Formula	System	Theory	Remark	Cu 2p3/2 binding energy (referenced to the Fermi level, calibrated to one measured line) [eV]	Cu 2p3/2 BE shift from the substrate signal [eV]	Cu 2p3/2 XPS shift due to initial-state effects, measured from the substrate's own peak [eV]	Relaxation contribution to the Cu 2p3/2 chemical shift with respect to the substrate peak [eV]
bare Cu(111)	surface Cu atom (bonded to 9 Cu, and to Ga and I of the adsorbate; level with the adsorbate-free surface's top heavy atom) beside reacted GaI3 (split into GaI (on Cu) and 2 × I (on Cu)), coverage 1.14 per nm²	r2SCAN ΔSCF on r2SCAN+rVV10 geometries	its lab check passed, but had no case like this; other products may be lower	932.79	-0.01	-0.13	0.12